Calculated properties

HSE06 run on Ag2CdGeTeSe3 in Cm finished: complexity factor of the holes in HSE06 = 1.3, hole mass in HSE06, in the lightest direction = 0.19 mₑ, hole mass in HSE06, in the heaviest direction = 2.76 mₑ, least vertical distance from the holes' band to the next, near its edge, in HSE06 = 0.16 eV, assured complexity factor of the holes in HSE06 = 1.3, assured density-of-states mass of the holes in HSE06 = 0.52 mₑ
r2SCAN+rVV10 run on SmBiS3 in P21/m (remark: 4f levels left out) finished: calculated least direct gap = 1.37 eV
r²SCAN run on Cs3LaF6 in P21/c finished: density = 4.26 g/cm³, energy above competing phases = 24 meV/atom, cohesive energy = 4.63 eV/atom
r²SCAN run on fcc Ca in Fm-3m finished: bulk modulus = 18 GPa; vs experiment: bulk modulus = 18.26 GPa
r²SCAN run on La3PI3(100) in I4132 finished: surface energy = 0.41 J/m2
B3LYP run on Si28C3O in I-43m, spin-unpolarized finished: energy of formation = 0.18 eV/atom
r²SCAN run on BaRuB in P4/nmm finished: volume = 25.7 Å³/atom
r2SCAN+rVV10 run on LaPtIn in P-62m finished: density = 10.50 g/cm³, energy above competing phases = -64 meV/atom, cohesive energy = 5.43 eV/atom, states at Fermi level = 0.77 per eV per atom
r2SCAN, against HSE06's band edges run on rhombohedral BiAlO3 in R3c, interstitial Mn finished: defect's donor level, below the conduction-band bottom = 0.04 eV, defect's deepest level, from the nearer band edge = 1.56 eV
HSE06 run on BaCd2O3 in Pmmn finished: calculated least direct gap = 2.46 eV
r²SCAN run on NiNb4Se8 in P63/mmc finished: largest atomic moment = 1.18 μB, magnetisation = 0.08 T, size of the spin polarisation at Fermi level = 5 %, lead of parallel spins over the best other order = 26 meV per magnetic atom
PBE0 run on Ba8Sr23MnO32 in Pmmm finished: calculated band gap = 4.18 eV